Computed values

compound  case  theory  remark  result
amorphous In₂O₃  In atom (bonded to 5 O and 1 H; to 6 O without the defect; 2.08 Å from the defect) at interstitial H (charge -1; as H on metal; nearest metals In at 1.9 Å, In at 2.1 Å, In at 2.9 Å, In at 3.3 Å and In at 3.4 Å)  LAK on r2SCAN geometries  such values missed their lab check, which had only other elements; a learned potential made the glass; usually not the lowest form at this charge  quadrupole coupling C_Q of ¹¹⁵In -276 MHz
amorphous indium-zinc oxide (5:1 In:Zn)  In atom (bonded to 5 O at 2.09 to 2.20 Å), melt-quench model no. 3, without defects  r2SCAN with semicore states  such values missed their lab check, which had only other elements; a learned potential made the glass  quadrupole coupling C_Q of ¹¹⁵In 234 MHz
amorphous indium-gallium oxide (2:1 In:Ga)  In atom (bonded to 5 O; to 6 O without the defect; 3.67 Å from the defect) at interstitial H (charge -1; as a hydroxyl; nearest metals In at 2.4 Å, In at 2.5 Å, In at 2.5 Å, In at 2.6 Å and Ga at 3.0 Å)  DFT-r2SCAN  such values missed their lab check, which had only other elements; a learned potential made the glass; metals trap two of the electrons, and in HSE06 such forms are almost never as stable as charge +1; includes a lasting rearrangement of the glass  quadrupole coupling C_Q of ¹¹⁵In 210 MHz; field-gradient asymmetry η 0.47
amorphous multicomponent oxide with In, Ga and Zn cations in a mole ratio of 2:1:2  In atom (bonded to 6 O; to 5 O without the defect; 3.85 Å from the defect) at an O vacancy with one H 2.9 Å away (charge -1; as H on metal; the missing O was bonded to 2 Ga and 1 Zn; the metals nearest to the vacant site are In at 2.1 Å, In at 2.1 Å, Zn at 2.2 Å, Zn at 3.3 Å and Ga at 3.4 Å)  DFT-r2SCAN  such values missed their lab check, which had only other elements; a learned potential made the glass; it may ionize in a larger cell; metals trap two of the electrons, and in HSE06 such forms are almost never as stable as charge +1; includes a lasting rearrangement of the glass  quadrupole coupling C_Q of ¹¹⁵In -113 MHz; field-gradient asymmetry η 0.27